First-principles data

compound  case  method  remark  result
AlMe3 adsorbed on Si(111), with one OH on each top Si atom  coverage 0.87 per nm², intact  CCSD(T)-corrected RPA+rSE//r2SCAN+rVV10  not checked against measurements; an idealized termination; counts from the monomer, though the vapour can be largely dimers  E_ads (negative for stable adsorption) -1.09 eV
vacuum-separated ZrO2 (111) slab containing 5 cation planes and constructed from the non-centrosymmetric orthorhombic structure (space group Pca2_1)  polar c direction, ε∥ = +1.5% (biaxial), each 47 Å² cell carrying 1 extra OH⁻ on its positive surface and 1 extra H⁺ on its negative surface  r2SCAN+rVV10  the same calculation in HSE06 missed its lab check; sensitive to the arrangement of H; the k-mesh can miss a band edge  ionisation energy I from bulk Ev at the surface with positive bound charge 6.87 eV; bulk-referenced IP on the negative side of the polarization 6.34 eV